At the MACE-MPA-0 (machine-learned potential) level, BaHf₂O₅ in C2/m, No. 12 (uniaxial ε_[010] = +2.25%, ε⊥ = 0) shows an E_strain of 6.241 meV/atom and a uniaxial stress (+ tensile, − compressive) of 5.682 GPa.

According to GFN1-xTB (tight binding), h-boron nitride in P6₃/mmc, No. 194 has a B0 of 127 GPa. In the lab, it shows a bulk modulus of 36 GPa (h-BN).